Task: estimate the HSE06 hybrid DFT result for Cs3K3MnBr8 in R-3m, no. 166.
Answer: theoretical E_g 4.5 eV